{"compound": "Co2 Ni3", "space_group": "Fdd2, #43", "method": "r²SCAN", "net spin moment [Bohr magnetons per atom]": 1.2}
{"compound": "Hf1 La1 Sn1", "space_group": "P4/nmm, #129", "method": "r²SCAN", "net spin moment [Bohr magnetons per atom]": 0.2}
{"compound": "CaCo3P2", "space_group": "C2/m", "method": "r²SCAN", "net spin moment [Bohr magnetons per atom]": 0.0}
{"compound": "Na2PbPuSe4", "space_group": "P2/m", "method": "r2SCAN+rVV10", "net spin moment [Bohr magnetons per atom]": 0.0}
{"compound": "Ba1 Gd1 O3", "space_group": "R-3c, #167", "method": "r²SCAN", "net spin moment [Bohr magnetons per atom]": 1.2}
{"compound": "Mg1 Mn6 Sn6", "space_group": "P6/mmm, #191", "method": "r²SCAN", "net spin moment [Bohr magnetons per atom]": 0.0}
{"compound": "Ra2CuSi2O7", "space_group": "P-421m", "method": "r2SCAN+U", "net spin moment [Bohr magnetons per atom]": 0.0}
{"compound": "Mg1 O4 Ti2", "space_group": "Imma, #74", "method": "r2SCAN+U", "net spin moment [Bohr magnetons per atom]": 0.0}